Computed values

formula & space group & system & theory & remark & result \\
\hline
2H-WSe2 & P63/mmc & N on Se's site next to a vacancy of Se, 2H polytype, at the measured lattice, charge -1, C1 symmetry, local vibrational mode: the highest of 4 & DFT (r2SCAN) & the ground state's spin is unsure & harmonic wavenumber 604 cm-1; harmonic wavenumber (¹⁵N in place of ¹⁴N at the defect's N) 585 cm-1 \\
trigonal Ta$_{2}$C & P-3m1, No. 164 & In solute, rich limits set by the pure elements or spontaneous vacancies, ignoring other compounds & PBEsol on r2SCAN geometries & not checked against measurements & equilibrium activation energy of diffusion as an interstitial, from its most stable site (Ta-rich) 8.33 eV; equilibrium activation energy of diffusion as an interstitial, from its most stable site (C-rich) 9.33 eV \\
β-Ga$_{2}$O$_{3}$ & C2/m, No. 12 & $\mathrm{Fe_{Ga}}$–$\mathrm{Ca_{Ga}}$ complex, charge -1, spin 5/2, on the Ga site with 6 O at a mean 2.00 Å and the Ga site with 6 O at a mean 2.00 Å, about C1 symmetry, nucleus: O with 1 Ga at 1.80 Å, 1 Fe at 1.88 Å and 1 Ca at 2.21 Å, 1.88 Å from the atom with the most spin & hybrid DFT (HSE06) & - & isotropic ¹⁷O hyperfine coupling a -15.5 MHz; axial ¹⁷O hyperfine coupling b (A∥ = a + 2b) -1.95 MHz; quadrupole coupling eQVzz/h of ¹⁷O -4.42 MHz; field-gradient asymmetry η 0.27; net spin on the atom (in its Voronoi cell) 0.189 electrons; net s spin on the atom (in its PAW sphere) 0.010 electrons \\
bixbyite In$_{2}$O$_{3}$ & Ia-3, No. 206 & $\mathrm{O_{i}}$–$\mathrm{Hf_{In}}$ complex, charge 0, spin 1/2, on the In site with 6 O at a mean 2.19 Å, about C1 symmetry, nucleus: O with 3 In at 2.11 to 2.23 Å and 1 Hf at 2.16 Å, 2.49 Å from the atom with the most spin & hybrid DFT (HSE06) & this charge is never the stable one & principal ¹⁷O hyperfine value (smallest in size) -2.45 MHz; principal ¹⁷O hyperfine value (middle in size) -2.70 MHz; principal ¹⁷O hyperfine value (largest in size) -15.5 MHz; core-polarization part of the isotropic ¹⁷O hyperfine coupling 3.38 MHz \\